Simulation summary

Task: estimate the r2SCAN+rVV10 result for a free-standing (011) slab of polar orthorhombic (Pca21) HfO₂ with 12 cation layers (polarized along c, with F⁻ adsorbates on the positive surface and fluorine substituted for oxygen on the negative, each at a coverage of 1 per 37 Å²) (remark: not checked against measurements).
Answer: avg. bond length (cation layer no. 7 from the +P surface) 2.131 angstrom, avg. bond length (cation layer no. 8 from the +P surface) 2.131 angstrom, avg. bond length (cation layer no. 9 from the +P surface) 2.130 angstrom, avg. bond length (cation layer no. 10 from the +P surface) 2.129 angstrom, avg. bond length (cation layer no. 11 from the +P surface) 2.133 angstrom and avg. bond length (cation layer no. 12 from the +P surface) 2.073 angstrom